r2SCAN+rVV10 gives beta-TeO2 an enthalpy of formation of -1.11 eV per atom. When TeO2 (Pbca) is measured, the formation enthalpy is -323 kJ/mol (orthorhombic).
r2SCAN+rVV10 gives Li2MgAs2 (P63mc) a net magnetization of 0.00 Bohr magnetons per atom.
r2SCAN predicts that NiPd2Cu (P4/mmm) has an enthalpy of formation of -0.03 eV per atom.
r2SCAN predicts that ZnSiN2 (I-42d) has a ρ_calc of 4.93 g/cm³, an E_hull (compound itself excluded from the hull) of 7 meV/atom and a cohesion energy of 4.89 eV per atom.
r2SCAN+rVV10 predicts that VSb (P4/nmm) has a cell volume per atom of 21.5 A^3/atom.
r2SCAN predicts that Sc2Fe3Ge2Si3 (P4/mnc) has a cell volume per atom of 14.0 A^3/atom.
r2SCAN+U predicts that BeMn2F6 (C2/c) has an enthalpy of formation of -3.12 eV per atom.
r2SCAN predicts that Y5Fe2Ni (P3m1) has an enthalpy of formation of 0.05 eV per atom.
r2SCAN+rVV10 predicts that Mn3RuSb4 (P-3m1) has a cell volume per atom of 20.8 A^3/atom.
HSE06 gives Bi2Mg8Te5 (I-4m2) a theoretical direct band gap of 1.53 eV.
r2SCAN gives CrRu3Si2 (P-3m1) a bulk elastic modulus of 273 GPa.
PBEsol predicts that In5Ge3 (P-3m1) has a cell volume per atom of 25.6 A^3/atom.
r2SCAN+U gives MnFe2IrO6 (R3) a maximum magnetic moment on an individual atom of 3.89 μ_B, a volume magnetization μ0M of 0.44 T and a magnetic energy difference ΔE = E_other − EFM (lowest-energy other order) of -126 meV per magnetic atom.
HSE06 gives BiNi2MoO4NF2 (Cm) a theoretical direct band gap of 3.20 eV.
r2SCAN gives Sb2SiS6 (C2/c) a net magnetization of 0.00 Bohr magnetons per atom.
r2SCAN+rVV10 predicts that PAt3O4 (P-1) has an enthalpy of formation of -1.14 eV per atom.
r2SCAN gives SrCu2F6 (C2/c) an enthalpy of formation of -2.61 eV per atom.
r2SCAN+U predicts that Sr2YMnO5 (Pmma) has a maximum magnetic moment on an individual atom of 3.11 μ_B, a volume magnetization μ0M of 0.00 T and a magnetic energy difference ΔE = E_other − EFM (lowest-energy other order) of -10 meV per magnetic atom.
r2SCAN+rVV10 gives ZrWMoO7 (P1) an enthalpy of formation of -2.69 eV per atom.
r2SCAN predicts that BaC2 (Cmmm) has a ρ_calc of 4.56 g/cm³, an E_hull (compound itself excluded from the hull) of 142 meV/atom and a cohesion energy of 5.75 eV per atom. Measurements on BaC2 (I4/mmm) find a density of 3.9 g/cm³ (X-ray density).
r2SCAN+rVV10 gives Ag2TiNbS4 (P63/mmc) a ρ_calc of 5.57 g/cm³, an E_hull (compound itself excluded from the hull) of 64 meV/atom, a cohesion energy of 4.77 eV per atom and a density of states at the Fermi level of 0.25 per eV per atom.
r2SCAN+rVV10 gives the (10-11) ScZrS2 surface (P63/mmc) an E_vac − EF of 3.89 eV.
r2SCAN gives YSc4N5 (P63/mmc) a net magnetization of 0.00 Bohr magnetons per atom.
r2SCAN predicts that Mg5Nb2O10 (P-1) (no spin) has a cell volume per atom of 11.4 A^3/atom.
r2SCAN+rVV10 predicts that SbAsSe4 (P21) has a ρ_calc of 5.29 g/cm³, an E_hull (compound itself excluded from the hull) of 10 meV/atom and a cohesion energy of 2.95 eV per atom.
anisotropic Eliashberg theory in r2SCAN gives Sc6CdGaC2 (Fm-3m) a Tc within anisotropic Migdal-Eliashberg theory at the r2SCAN level of 0.2 K.
r2SCAN gives Pt3Zn5Sn2 (P-3m1) a theoretical energy band gap of 0.00 eV.
HSE06 gives Y3ScO6 (R-3) a theoretical direct band gap of 6.22 eV and a theoretical band gap including spin-orbit coupling of 6.20 eV.
r2SCAN gives Co2Ni4Si3 (Pnma) a maximum magnetic moment on an individual atom of 1.17 μ_B, a volume magnetization μ0M of 0.00 T, a magnitude of the spin polarisation P at the Fermi energy of 0.00 % and a magnetic energy difference ΔE = E_other − EFM (lowest-energy other order) of -14 meV per magnetic atom.
r2SCAN+rVV10 predicts that Ru2P2S (Pbcn) has a ρ_calc of 6.54 g/cm³, an E_hull (compound itself excluded from the hull) of 264 meV/atom and a cohesion energy of 5.18 eV per atom.
r2SCAN predicts that BaBiCuF7 (Pna21) has an enthalpy of formation of -2.83 eV per atom.
r2SCAN gives Zr4O (Cmce) an enthalpy of formation of -1.21 eV per atom.